alpha-quartz O2Si (P3_221, No. 154), substitutional Ag impurity at the Si site, charge -2, spin 1/2, about C2 symmetry, nucleus: Si with 4 O at 1.56 to 1.65 Å, 3.16 Å from the atom with the most spin, mean of 2 alike / DD-PBE0 on HSE06 geometries / spin density integrated over the atom's Voronoi cell: 0.003 electrons
Ru(0001), with a quarter layer of O in hcp hollows (2×2), Cl atom (bonded to Ta, and to 2 Ru of the surface) of intact adsorbed TaCl5, coverage 0.99 per nm² / r2SCAN ΔSCF on r2SCAN+rVV10 geometries (remark: not checked against measurements) / Cl 2p3/2 binding energy shift relative to Cl bonded to Ta in gas-phase TaCl5 (2.27 Å from its heavy neighbor), with the adsorbate-free surface's work function added: -2.21 eV / initial-state part of the Cl 2p3/2 shift (relative to Cl bonded to Ta in gaseous TaCl5, 2.27 Å from its heavy neighbour, after adding the adsorbate-free surface's work function): 0.49 eV / final-state (screening) part of the Cl 2p3/2 shift (relative to Cl bonded to Ta in gaseous TaCl5, 2.27 Å from its heavy neighbour, after adding the adsorbate-free surface's work function): -2.70 eV
wurtzite GaN, substitutional Zr impurity at the Ga site complexed with a Ga vacancy, in the lowest-energy configuration along its migration path / PBEsol (remark: a rival form or path lies close; not checked against measurements) / charge-state -2 relaxation volume, Fermi level pinned to the valence band edge: 6.7 Å3 / defect relaxation volume in charge state -2 at EF = E_CBM: -4.5 Å3
W_Se defect in freestanding single-layer 2H-WSe2 at +2% biaxial strain / dielectric-dependent range-separated hybrid r2SCAN / ground-state charge for electron chemical potential at midgap: 0.00 e / q_max (stable charge states): 1 e / minimum stable charge state: -1 e
amorphous In2O3, O atom (bonded to 3 In; 3.18 Å from the defect) at interstitial H (charge -1; as H on metal; nearest metals In at 1.7 Å, In at 2.0 Å, In at 3.0 Å, In at 3.1 Å and In at 3.1 Å) / r²SCAN (remark: such values missed their lab check; a learned potential made the glass; usually not the lowest form at this charge; includes a lasting rearrangement of the glass) / NQCC C_Q for ¹⁷O: 5.93 MHz / asymmetry parameter of the nuclear quadrupole interaction: 0.83
amorphous gallium zinc oxide with an atomic Ga:Zn ratio of 1:1, O atom (bonded to 2 Ga and 1 Zn; 2.49 Å from the defect) at interstitial H (charge -1; as H on metal; nearest metals Zn at 1.6 Å, Ga at 2.2 Å, Ga at 2.4 Å, Ga at 2.9 Å and Ga at 3.0 Å) / r²SCAN (remark: such values missed their lab check; a learned potential made the glass; usually not the lowest form at this charge) / NQCC C_Q for ¹⁷O: 4.98 MHz / asymmetry parameter of the nuclear quadrupole interaction: 0.81
the reaction MoOCl4(g) + 2 CH3CH2OH(g) → Mo(s) + 2 CH3CHO(g) + 1/2 O2(g) + 4 HCl(g) / rev-vdW-DF2 (remark: this method missed its lab check, putting depositions too far uphill) / ΔEel for the reaction: 4.98 eV / free energy of reaction, ΔGr, at 200 °C and a partial pressure of 1 bar for each gas: 2.08 eV / free energy of reaction, ΔGr, at 300 °C and a partial pressure of 1 bar for each gas: 1.59 eV / free energy of reaction, ΔGr, at 400 °C and a partial pressure of 1 bar for each gas: 1.10 eV
diamond cubic Si (Fd-3m), Pt on Si's site next to interstitial C, charge -1, spin 1/2, about Cs symmetry, nucleus: C with 3 Si at 1.81 to 1.87 Å, part of the defect and with the most spin / r2SCAN on HSE06 geometries / spin density integrated over the atom's Voronoi cell: 0.581 electrons
bare Ta(110), etch step HF(g) → F (on 3 Ta) + H (on 3 Ta) (HF breaking its H-F bond), 1.23 nm² cell / RPBE//r2SCAN+rVV10 (remark: not checked against measurements) / initial-state adsorption energy E_ads (negative values indicate binding): -0.04 eV / energy of the product relative to the separated reactants: -2.36 eV
one Co atom on free-standing monolayer 1H-WSe2 with a vacancy of one W and three of its Se neighbours (cut from the upper face), where it lands from above / r2SCAN+rVV10 (remark: this method missed its lab check) / h above the central plane of the sheet: 0.24 Å
amorphous Al2O3 with 7.2 OH per nm², reaction ethanedithiol → C2H5S2* + H* (by S-H scission; ethanedithiol = 1,2-ethanedithiol), 1.11 nm² cell / HSE06-D3(BJ)//r2SCAN+rVV10 (remark: not checked against measurements; one patch of a glass that a learned potential made; the slab has a lower form) / energy of the adsorbed products relative to the separated reactants: -0.91 eV
bare tungsten(110), reaction [C2H5S]* + HfCp(NMe2)3 → NMe2* + [C2H5S]Hf(C5H5)(NMe2)2 (HfCp(NMe2)3 = (cyclopentadienyl)tris(dimethylamido)hafnium) at a full inhibitor layer of ethanethiol (bound by EtSH → C2H5S* + ½ H2; 6.1 per nm²), 1.48 nm² supercell, gas pressure 10 Pa / transition-state theory on r2SCAN+rVV10 (remark: not checked against measurements; from a constrained structure, not a true saddle; with estimated vibrations) / log10 of the prefactor of the reaction from the adsorbed state in s⁻¹ at 250 °C: 8.2 / log10 of the first-order rate constant for reaction of the adsorbed species, in s⁻¹, at 250 °C: -50.1
the gas-phase reaction TaF5(thf) → TaF5 + THF, thf: tetrahydrofuran / r2SCAN-D4//PBE0-D3(BJ) (remark: not checked against measurements) / bond dissociation energy at 298 K (as an enthalpy): 117.5 kJ/mol
gaseous Au(C2H4), name: (ethylene)gold / binary-encounter-Bethe (BEB) theory on Hartree-Fock orbitals with an ωB97M-V threshold (remark: not checked against measurements; Hartree-Fock's electronic state may differ from DFT's) / σ_ion (total, electron impact, 8 eV): 0.278 Å² / σ_ion (total, electron impact, 10 eV): 0.747 Å² / σ_ion (total, electron impact, 12 eV): 1.26 Å² / σ_ion (total, electron impact, 15 eV): 2.65 Å² / σ_ion (total, electron impact, 20 eV): 5.00 Å² / σ_ion (total, electron impact, 30 eV): 8.30 Å²
gas-phase ion-pair formation e⁻ + Mg(OMe)2 → Mg(OMe)⁺ + OCH3⁻ + e⁻ / B2GP-PLYP-D3(BJ)//ωB97X-D3(BJ) (remark: not checked against measurements) / thermochemical threshold at 0 K: 9.93 eV
glassy Al2SiO5, one N2 molecule, at one supercell's bottleneck, ringed by 4 Al, 2 Si and 6 O atoms and centred 1.95 Å from the nearest atom of the empty host, with a closest N–O contact of 2.46 Å / transition-state theory on r2SCAN+rVV10 (remark: not checked against measurements; a learned potential made the glass; bonds of the glass change; uncertain by an order of magnitude or more; a real film may be far more permeable) / log₁₀ gas permeability in mol·m/(m²·s·Pa), that cell, dilute limit, 25 °C: -53.7 / log₁₀ gas permeability in mol·m/(m²·s·Pa), that cell, dilute limit, 200 °C: -39.4 / log₁₀ gas permeability in mol·m/(m²·s·Pa), that cell, dilute limit, 400 °C: -32.1 / log₁₀ gas permeability in mol·m/(m²·s·Pa), that cell, dilute limit, 900 °C: -24.7